{"formula": "Si-H oxidation in SiH(GeH3)2-H (SiGe model cluster) by CH3COOOH(aq)", "case": "extra explicit H2O: 3, etchant: 1 mol/L, mechanism: one-step oxidation", "xc": "r2SCAN-D4/SMD//B3LYP-D4", "remark": "this method missed its lab check; the change with temperature is unreliable; B3LYP-D4 and ωB97M-V disagree, so the saddle may be misplaced", "log10(k_Eyring/s⁻¹) per bond at 80 °C with 1 mol/L etchant": 0.0}
{"formula": "the aqueous cleavage of the Si-O bond of Si(OH)-O at a bridgehead of the cage Si(OSiH2O)3SiH (a cluster model of SiO2) by HF", "case": "3 further explicit waters, etchant at 1 mol/L, associative path", "xc": "LC-ωPBE-D3(BJ)/SMD//B3LYP-D4", "remark": "this method missed its lab check; the change with temperature is unreliable", "log10(k_Eyring/s⁻¹) per bond at 80 °C with 1 mol/L etchant": 2.5}
{"formula": "reaction in which peracetic acid oxidizes the Ge–Sn bond of the GeSn model cluster Ge(OH)3–SnH3 in water", "case": "extra explicit H2O: 3, etchant: 1 mol/L, reaction type: multistep oxidation", "xc": "ωB97M-V/C-PCM//B3LYP-D4", "remark": "this method missed its lab check; the change with temperature is unreliable; B3LYP-D4 and ωB97M-V disagree, so the saddle may be misplaced", "log10(k_Eyring/s⁻¹) per bond at 80 °C with 1 mol/L etchant": -1.9}
{"formula": "the aqueous cleavage of the Si-N bond of Si(OH)3-NH2 (a cluster model of silicon nitride) by acid hydrolysis with H3O⁺", "case": "no further explicit waters, etchant at 1 mol/L, associative path", "xc": "r2SCAN-D4/SMD//B3LYP-D4", "remark": "this method missed its lab check; the change with temperature is unreliable; with so few waters the separated reactants lie too high, so the etchant seems too reactive; ωB97M-V's Si-N barriers are far below those from measured etch rates", "log10(k_Eyring/s⁻¹) per bond at 80 °C with 1 mol/L etchant": 2.0, "log10(k_Eyring/s⁻¹) per bond at 160 °C with 1 mol/L etchant": 4.1}
{"formula": "aqueous-phase Si–N bond cleavage by H2O, aided by F⁻, in the SiN_x model cluster SiF3-N(SiH3)2", "case": "microsolvated by 3 extra waters, 1 mol/L etchant, associative route", "xc": "LC-ωPBE-D3(BJ)/SMD//B3LYP-D4", "remark": "this method missed its lab check; the change with temperature is unreliable; ωB97M-V's Si-N barriers are far below those from measured etch rates", "log10(k_Eyring/s⁻¹) per bond at 80 °C with 1 mol/L etchant": 2.4}
{"formula": "Si–O bond-breaking reaction with two HF in aqueous etching of SiO2, modeled by the Si(OH)F2-OSiH3 cluster", "case": "microsolvated by 3 additional H2O, c(preassociated etchant) = 1 mol/L, associative path", "xc": "DLPNO-CCSD(T)/CBS//B3LYP-D4 plus ωB97M-V/SMD solvation", "remark": "this method missed its lab check; the change with temperature is unreliable", "log10 of the reaction rate per bond in 1/s from the Eyring equation at 80 °C with the preassociated etchant complex at 1 M": 4.3}
{"formula": "acidic hydrolysis of the SiC or SiCO cluster model Si(OH)3-CH2SiH3 at its Si–C bond by H3O⁺ in the aqueous phase", "case": "explicit solvation by 6 extra waters, 1 molar etchant, direct channel, not via an adduct", "xc": "LC-ωPBE-D3(BJ)/SMD//B3LYP-D4", "remark": "this method missed its lab check; the change with temperature is unreliable; probably too high, as the hydronium must stay beside the bond", "log10(k_Eyring/s⁻¹) per bond at 80 °C with 1 mol/L etchant": -12.0, "log10(k_Eyring/s⁻¹) per bond at 160 °C with 1 mol/L etchant": -9.2}
{"formula": "the aqueous cleavage of the Si-O bond of Si(OH)F2-OSiH3 (a cluster model of SiO2) by OH⁻ with N(CH3)4⁺", "case": "3 further explicit waters, etchant at 1 mol/L, its parts already together, associative path", "xc": "ωB97M-V/C-PCM//B3LYP-D4", "remark": "this method missed its lab check; the change with temperature is unreliable", "log10 of the reaction rate per bond in 1/s from the Eyring equation at 80 °C with the preassociated etchant complex at 1 M": 4.0}
{"formula": "oxidation of the Si–H bond in the SiGe cluster model Si(GeH3)(SiH3)(OH)–H by H2O2 in aqueous solution", "case": "extra explicit H2O: 3, etchant: 1 mol/L, reaction type: multistep oxidation", "xc": "LC-ωPBE-D3(BJ)/SMD//B3LYP-D4", "remark": "this method missed its lab check; the change with temperature is unreliable", "log10(k_Eyring/s⁻¹) per bond at 80 °C with 1 mol/L etchant": -10.4}
{"formula": "aqueous hydrolysis of the Si-N bond of Si(NH2)3-N(SiH3)2 (Si3N4 cluster model) assisted by ethylenediamine (EDA)", "case": "microsolvated by 3 extra waters, 1 mol/L etchant, associative route", "xc": "LC-ωPBE-D3(BJ)/SMD//B3LYP-D4", "remark": "this method missed its lab check; the change with temperature is unreliable; probably overstates the barrier, as another protonated group would leave first; ωB97M-V's Si-N barriers are far below those from measured etch rates", "log10(k_Eyring/s⁻¹) per bond at 80 °C with 1 mol/L etchant": -1.1}
{"formula": "aqueous cleavage of the Si-O bond of Si(OSiH3)2(SiH3)-OSiH3 (a cluster model of silicon's native oxide) by water (helped by H3PO4)", "case": "explicit solvation by 3 extra waters, 1 molar etchant, direct channel, not via an adduct", "xc": "r2SCAN-D4/SMD//B3LYP-D4", "remark": "this method missed its lab check; the change with temperature is unreliable", "log10(k_Eyring/s⁻¹) per bond at 80 °C with 1 mol/L etchant": -2.5, "log10(k_Eyring/s⁻¹) per bond at 160 °C with 1 mol/L etchant": -1.8}
{"formula": "hydrolytic cleavage of Ge–H by liquid water in the GeH(SiH3)F–H cluster representing SiGe", "case": "model with 3 extra explicit waters, reacting associatively in pure water", "xc": "LC-ωPBE-D3(BJ)/SMD//B3LYP-D4", "remark": "this method missed its lab check; the change with temperature is unreliable; ωB97M-V's barriers for Ge and SiGe are far above those from measured etch rates", "log10 of the Eyring rate constant per bond (s⁻¹) in pure water at 80 °C": -8.7, "log10 of the Eyring rate constant per bond (s⁻¹) in pure water at 160 °C": -6.2}
{"formula": "aqueous cleavage of the Si-Si bond of SiH(OH)-SiH2 in the ring SiH(OH)(SiH2)4 (a cluster model of amorphous silicon) by water", "case": "adduct-free direct route in pure H₂O, 3 explicit waters in addition to the reactants", "xc": "LC-ωPBE-D3(BJ)/SMD//B3LYP-D4", "remark": "this method missed its lab check; the change with temperature is unreliable", "log10 of the Eyring rate constant per bond (s⁻¹) in pure water at 80 °C": -3.4, "log10 of the Eyring rate constant per bond (s⁻¹) in pure water at 160 °C": -2.1}
{"formula": "acidic hydrolysis of the SiC or SiCO cluster model Si(CH2SiH3)2F-CH2SiH3 at its Si–C bond by H3O⁺ in the aqueous phase", "case": "explicit solvation by 3 extra waters, 1 molar etchant, direct channel, not via an adduct", "xc": "PBE0-D3(BJ)/SMD//B3LYP-D4", "remark": "this method missed its lab check; the change with temperature is unreliable; probably too high, as the hydronium must stay beside the bond", "log10(k_Eyring/s⁻¹) per bond at 80 °C with 1 mol/L etchant": -13.3, "log10(k_Eyring/s⁻¹) per bond at 160 °C with 1 mol/L etchant": -10.0}
{"formula": "cleavage of the Ge–Si bond by aqueous HF2⁻ in the Ge(SiH3)F2-SiH3 cluster model of SiGe", "case": "microsolvated by 3 extra waters, 1 mol/L etchant, associative route", "xc": "PBE0-D3(BJ)/SMD//B3LYP-D4", "remark": "this method missed its lab check; the change with temperature is unreliable; B3LYP-D4 and ωB97M-V disagree, so the saddle may be misplaced; ωB97M-V's barriers for Ge and SiGe are far above those from measured etch rates", "log10(k_Eyring/s⁻¹) per bond at 80 °C with 1 mol/L etchant": -10.4}
{"formula": "wet-etch step in which aqueous OH⁻ cleaves the Ge-H bond of the Ge cluster model GeH(GeH3)2-H", "case": "explicit solvation by 4 extra waters, 1 molar etchant, direct channel, not via an adduct", "xc": "PBE0-D3(BJ)/SMD//B3LYP-D4", "remark": "this method missed its lab check; the change with temperature is unreliable; ωB97M-V's barriers for Ge and SiGe are far above those from measured etch rates", "log10(k_Eyring/s⁻¹) per bond at 80 °C with 1 mol/L etchant": -6.6}